Computed values

AuNi₂Ta (Fmmm) by HSE06 => density of states within about 0.4 eV of the Fermi level 0.489 states/eV per atom, shear modulus (Hill average) 72.85 GPa, Young's modulus (Hill average) 197.4 GPa, Poisson's ratio (Hill average) 0.355, longitudinal speed of sound in a polycrystal 4.639 km/s, transverse speed of sound in a polycrystal 2.201 km/s
ScBaB₂O₆ (R3̄) by optB88-vdW => density of states within about 0.4 eV of the Fermi level 0.470 states/eV per atom
NbTaCN (R3̄m) by r²SCAN => density of states within about 0.4 eV of the Fermi level 0.295 states/eV per atom
Co₉FeIn₂N₃ (P3̄m1) by GGA-PBEsol => density of states within about 0.4 eV of the Fermi level 0.803 states/eV per atom, spin polarisation near the Fermi level -42.98 %, largest spin moment on one atom 3.067 μB, energy of mixing from FeCo3N and InCo3N in the Pm-3m structure -1.031 meV/atom
Pt₃TaSe₈ (P3̄m1) by r2SCAN+D3(BJ)-ATM => density of states within about 0.4 eV of the Fermi level 0.207 states/eV per atom
V₃CaSb₄ (Fmmm), Nb_V center (site 1 of 2), 1-in-12 replacement by mTASK => density of states within about 0.4 eV of the Fermi level 0.682 states/eV per atom
PtSr₂NSb (P4/mmm) by GGA-PBEsol => density of states within about 0.4 eV of the Fermi level 0.318 states/eV per atom
Tl₃Sr₅ (Fmmm), Ga_Tl center (10-fold site), 1-in-12 replacement by HSE06 => density of states within about 0.4 eV of the Fermi level 0.850 states/eV per atom
Ca2NbNi3As4 (C222) by HSE06 => density of states within about 0.4 eV of the Fermi level 0.351 states/eV per atom
Sc₂SeS (P6₃/mmc) by HSE03 => density of states within about 0.4 eV of the Fermi level 0.332 states/eV per atom
NiCo₃ (P6₃/mmc), neutral V_Co center, supercell size: 24 atoms by HSE06 (remark: doubtful: the cells may be in different spin or electronic states, so their differences needn't come from the stated change) => density of states within about 0.4 eV of the Fermi level 0.303 states/eV per atom, spin polarisation near the Fermi level -37.54 %, net spin moment of the cell 37.42 μB, largest spin moment on one atom 2.131 μB
Zn₅Sr₂Ge₃ (Cmm2) by optB86b-vdW => density of states within about 0.4 eV of the Fermi level 0.267 states/eV per atom
RuAsO₄ (I4₁md) by r2SCAN+rVV10 => density of states within about 0.4 eV of the Fermi level 0.369 states/eV per atom
B2 RhAl (Pm-3m), Sc substituting for Rh, 1 in 16 by HSE06 => density of states within about 0.4 eV of the Fermi level 0.256 states/eV per atom
Hf₂TiW₂N₅ (Imm2) by v2-sregTM => density of states within about 0.4 eV of the Fermi level 0.345 states/eV per atom
Sr2Ag4In3Al (P-4m2) by vdW-DF-cx => density of states within about 0.4 eV of the Fermi level 0.498 states/eV per atom
Zr5InPb3 (P63/mcm), Mo substituting for Zr (7-fold site), 1 in 20 by r²SCAN => density of states within about 0.4 eV of the Fermi level 0.604 states/eV per atom
Zr4P3S (R-3m), Ta substituting for Zr (next to 6 P), 1 in 16 by r2SCAN+SOC (remark: doubtful: the cells may differ in a second way, such as a distortion that only some of them made, so their differences needn't come from the stated change) => density of states within about 0.4 eV of the Fermi level 0.409 states/eV per atom
Ba2PtCuZn6 (R-3m), Ga substituting for Zn, 1 in 18 by HSE06 => density of states within about 0.4 eV of the Fermi level 0.440 states/eV per atom
Zr4SiC2 (Cmcm) by GGA-PBEsol (remark: doubtful: it relaxed to a cell whose proportions differ from the given one's by over 8%) => density of states within about 0.4 eV of the Fermi level 0.493 states/eV per atom
SnAgAu₆ (P6̄m2), neutral V_Au center (site 2 of 2), supercell size: 24 atoms by HSE06 (remark: doubtful) => density of states within about 0.4 eV of the Fermi level 0.233 states/eV per atom
NiSbAs (Pmn21), neutral N interstitial, 24-atom cell by r²SCAN => density of states within about 0.4 eV of the Fermi level 0.382 states/eV per atom
SrCa2ZnN (P4/mmm) by r²SCAN => density of states within about 0.4 eV of the Fermi level 0.649 states/eV per atom
AuNbZr₂ (P4/mmm), neutral Au_Nb center, supercell size: 32 atoms by r2SCAN+D3(BJ)-ATM => density of states within about 0.4 eV of the Fermi level 0.978 states/eV per atom
gamma-Ti₃O₅ (C2/c), Se_O center (site 1 of 3), 1-in-20 replacement by GGA-PBEsol (remark: doubtful: the average over energy may be far from the value at the Fermi level itself, and can even change the other way) => density of states within about 0.4 eV of the Fermi level 0.681 states/eV per atom
ZnMnAsO (P4mm), neutral O vacancy, 32-atom cell by EV93 (remark: doubtful) => density of states within about 0.4 eV of the Fermi level 0.327 states/eV per atom
Ru₂SrGeAs (I4mm) by r²SCAN => density of states within about 0.4 eV of the Fermi level 0.469 states/eV per atom
NiCoPd₂Sb₈ (P1̄) by rVV10 => density of states within about 0.4 eV of the Fermi level 0.512 states/eV per atom, energy of mixing from PdNiSb4 and PdCoSb4 in the P21/c structure -0.501 meV/atom
Ti₂MgC (R3m) by LDA => density of states within about 0.4 eV of the Fermi level 0.750 states/eV per atom
Zr₃SSe₃Te₂ (P3m1), As_Te center (site 1 of 2), 1-in-8 replacement by r2SCAN+SOC => density of states within about 0.4 eV of the Fermi level 0.195 states/eV per atom
CaAu10Ag2 (P-1) by r²SCAN (remark: doubtful) => density of states within about 0.4 eV of the Fermi level 0.238 states/eV per atom
CuSr (Pnma), neutral Bᵢ center, supercell size: 32 atoms by HISS => density of states within about 0.4 eV of the Fermi level 0.473 states/eV per atom